First-principles data

Compound	Symmetry	Theory	Remark	Result
rubidium potassium thallium bromide (RbK2Tl3Br6)	C2/m, No. 12	r2SCAN+rVV10	-	hole effective mass along a direction 24° from [10−1] 1.9 m₀; effective hole mass parallel to b 3.3 m₀; hole effective mass along a direction 18° from [101] 4.7 m₀
La-Mg compound La5Mg3	P4/mmm, No. 123	r2SCAN	-	mean Bader charge on lanthanum atoms 0.40 e; mean Bader charge on magnesium atoms -0.67 e
Cl1 H2 O6 Rb1 Se2 Zn1	P2/c, No. 13	r2SCAN	-	mean Bader charge on rubidium atoms 0.90 e; mean Bader charge on zinc atoms 1.35 e; mean Bader charge on hydrogen atoms 0.64 e; mean Bader charge on selenium atoms 2.07 e; mean Bader charge on chlorine atoms -0.72 e; mean Bader charge on oxygen atoms -1.16 e
strontium nickel fluoride (SrNiF4)	P21/c, No. 14	r2SCAN+U	-	CBM effective mass 23.00 m₀
C2H8N2	P21/c	r2SCAN + SOC	-	valence-band spin splitting 0.00 meV; VB spin-splitting coefficient α 0.00 eV Å; spin splitting of the conduction band 0.00 meV; conduction-band spin-splitting coefficient α 0.00 eV Å
CuTi(PO4)2	P21/m	HSE06	-	calculated Eg^dir 4.10 eV
Cr1 H6 K3 O6	R-3c, No. 167	r2SCAN+U	-	elastic constant C11 61.1 GPa; elastic constant C12 27.1 GPa; elastic constant C13 16.1 GPa; elastic constant C33 51.3 GPa; elastic constant C44 14.3 GPa; elastic constant C14 -3.4 GPa
cadmium manganese oxide (CdMnO3)	R-3, No. 148	r2SCAN+U	-	basal-plane hole effective mass 3.5 m₀; hole eff. mass (c direction) 2.9 m₀
niobium iron germanide (Nb2FeGe2)	C2/m, No. 12	r2SCAN	-	ρλ figure of merit along the worst transport axis 51.7 ×10⁻¹⁶ Ω m²
Mn2TaSe6	C2/m	r2SCAN+rVV10	-	mean Bader charge on manganese atoms 1.16 e; mean Bader charge on tantalum atoms 1.88 e; mean Bader charge on selenium atoms -0.70 e
radium plutonium oxide (Ra2Pu2O7)	Imma, No. 74	r2SCAN+U	-	mean Bader basin volume V_Bader of Ra 27.7 Å3; mean Bader basin volume V_Bader of Pu 15.1 Å3; mean Bader basin volume V_Bader of O 15.5 Å3
RbDy2Cl7	Pnma	r2SCAN+rVV10	4f levels left out	energy above the ground-state hull 0.0 meV/atom; density 4.01 g/cm^3